Calculated properties

Formula & Space group & Case & Method & Remark & Result & experimental value \\
\hline
Sn₅GeS₆ & - & isolated sheet & r2SCAN meta-GGA & doubtful & electron affinity 3.1 eV & - \\
Sc₄RuCu₂Ga(10-10) surface & R-3m & 5.3 Å thin film & HSE06 hybrid DFT & - & calculated band gap 0.0 eV & - \\
BaSr₂Lu₂O₅Te & I4mm & - & r2SCAN meta-GGA & - & hole mass (harmonic mean over directions) 0.808 m_e; energy of mixing from Sr3Lu2O5Te and Ba3Lu2O5Te in the P4/mmm structure -7.658 meV/atom & - \\
Cd3ZnS2Se2 & Cmm2 & neutral Zn-on-Cd antisite (site 1 of 2), 32-atom cell, from the pure elements & HSE06 hybrid DFT & doubtful: it includes the strain energy of another functional's geometry & formation energy -0.2 eV & - \\
FrLi₂As(010) surface & Pmmn & 7.0 Å thin film & r2SCAN meta-GGA & - & surface energy 0.3 J/m² & - \\
Ba₃Mg₃Cu₂Au & P-6 & - & r2SCAN meta-GGA & - & formation energy -0.2 eV per atom & - \\
Sc6MnAs2 & - & (10-10) film, about 12 Å thick (on the ordered crystal's own axes), with Hf for the outermost Sc & HSE03 & - & density of states within about 0.2 eV of the Fermi level 0.425 states/eV per atom; spin polarisation near the Fermi level -8.86 %; largest spin moment on one atom 3.287 μB & - \\
Ag4HgGe2S7 & Cc & I substituting for S (site 2 of 7), 1 in 14 & HSE06 hybrid DFT & - & calculated gap between filled and empty levels 0.000 eV & - \\
WAl₃ & Fmmm & - & r2SCAN meta-GGA & - & calculated band gap 0.0 eV & - \\
Ta₄FeZn & P4/mcc & - & DFT (PBEsol) & - & elastic constant C33 309.8 GPa; elastic constant C44 89.06 GPa; Poisson's ratio (Hill average) 0.326; longitudinal speed of sound in a polycrystal 4.588 km/s; transverse speed of sound in a polycrystal 2.333 km/s; elastic Debye temperature 309.8 K & - \\
Hf₄Co₇Ge₆ & Im-3m & platinum atom occupying a germanium lattice site, substitution level 1/12 & DFT-LDA & doubtful: it includes the strain energy of another functional's geometry & substitution energy 0.8 eV & - \\
Y21Se12Cl2 & P1 & close pair & HISS & doubtful: it includes the strain energy of another functional's geometry & interaction energy of the pair (negative for attraction) 0.073 eV & - \\
La₂Zn₄SnGe₃ & P-4m2 & neutral vacancy on the germanium sublattice (5-fold site), 30-atom cell, chemical potentials of the pure elements & rev-vdW-DF2 & doubtful: it includes the strain energy of another functional's geometry & formation energy -0.1 eV & - \\
HfCoGe(001) surface & Pnma & 14.2 Å thin film & MS1 & - & work function 3.7 eV & - \\
Ca₃Ag₂Ga & P4/mmm & - & GAM & - & formation energy -0.2 eV per atom & - \\
Cs₂PdAuO₄ & Amm2 & - & HSE06 hybrid DFT & - & density of states within about 0.2 eV of the Fermi level 0.276 states/eV per atom & - \\
SrPbSe₂(11-20) surface & R-3m & 8.7 Å thin film & DFT (PBEsol) & - & electron affinity 2.6 eV & - \\
anatase-type zirconium(IV) oxide(110) surface & - & 7.1 Å thin film & r2SCAN meta-GGA & - & electron affinity 2.4 eV & ZrO2 (phase not stated): electron affinity = 2.4 eV \\
LuCoH3 & Cmcm & (100) surface, 7.1 Å film & r2SCAN meta-GGA & - & electron affinity 2.9 eV & - \\
BaHf₂O₅ & C2/m & - & DD-r2SCANH & - & calculated widest gap near the Fermi level 6.283 eV; calculated gap between filled and empty levels 6.283 eV & - \\
W₂MoS₄Te₂ & - & neutral tellurium-on-sulfur antisite defect (site 4 of 4) in a sheet, 27-atom cell, chemical potentials of the pure elements & r2SCAN meta-GGA & - & formation energy 1.0 eV & - \\
HfAgAu₇ & Fmm2 & - & DFT (PBEsol) & - & density of states within about 0.4 eV of the Fermi level 0.476 states/eV per atom & - \\
Sc₂ZrIn(100) surface & I-4m2 & 6.5 Å thin film & r2SCAN meta-GGA & - & density of states within about 0.2 eV of the Fermi level 1.567 states/eV per atom & - \\
LaIr₂CoAl₄ & R-3m & rhodium atom occupying an iridium lattice site, substitution level 1/8 & DFT-LDA & doubtful: it includes the strain energy of another functional's geometry & substitution energy 0.0 eV & - \\